DFT results

ZrNi3B [No. 221]
functional: DFT-PBE
cell volume per atom: 12.2 Å3/atom

LiC2H [No. 11]
functional: r2SCAN+rVV10
cell volume per atom: 12.6 Å3/atom

MgB2O4 [No. 82]
functional: DFT (r2SCAN)
cell volume per atom: 8.3 Å3/atom

RbTa2S4 [No. 25]
functional: DFT (r2SCAN)
cell volume per atom: 23.4 Å3/atom

CaPtSi [No. 62]
functional: DFT (r2SCAN)
cell volume per atom: 18.6 Å3/atom

NaAuSe [Pmma]
functional: r2SCAN+rVV10
cell volume per atom: 25.2 Å3/atom

ZrRuGe [No. 189]
functional: DFT (r2SCAN)
cell volume per atom: 16.5 Å3/atom

Th3Cd2C [No. 47]
functional: DFT (r2SCAN)
cell volume per atom: 25.2 Å3/atom

TlAu3S2 [No. 164]
functional: r2SCAN+rVV10
cell volume per atom: 24.6 Å3/atom

CaScNb2N4 [P-3m1]
functional: DFT (r2SCAN)
cell volume per atom: 11.4 Å3/atom

NaCaCu2P2 [P-3m1]
functional: DFT (r2SCAN)
cell volume per atom: 18.5 Å3/atom

TlBC4N4 [No. 119]
functional: DFT (r2SCAN)
cell volume per atom: 19.1 Å3/atom

BeAl2Te4 [No. 82]
functional: r2SCAN+rVV10
cell volume per atom: 28.7 Å3/atom

ThCoP [I41md]
functional: DFT-PBE
cell volume per atom: 18.1 Å3/atom

NiPtZn2 [No. 47]
functional: DFT (r2SCAN)
cell volume per atom: 12.9 Å3/atom

NaAgBr2 [No. 166]
functional: DFT (r2SCAN)
cell volume per atom: 25.2 Å3/atom

LiIrZn2 [Fm-3m]
functional: DFT (r2SCAN)
cell volume per atom: 13.3 Å3/atom

TaVP [Pnma]
functional: DFT-PBEsol
cell volume per atom: 13.6 Å3/atom

AgBa2O3 [No. 71]
functional: DFT (r2SCAN)
cell volume per atom: 18.2 Å3/atom

Mg2BiI [No. 166]
functional: DFT (r2SCAN)
cell volume per atom: 32.0 Å3/atom

(NO2)BrF6 [No. 10]
functional: r2SCAN+D4
cell volume per atom: 13.0 Å3/atom

Pb2ZnWO6 [No. 146]
functional: DFT (r2SCAN)
cell volume per atom: 13.0 Å3/atom

Sb2SiO5 [No. 36]
functional: DFT (r2SCAN)
cell volume per atom: 13.7 Å3/atom

Na2AuSbTe4 [No. 121]
functional: r2SCAN+rVV10
cell volume per atom: 29.0 Å3/atom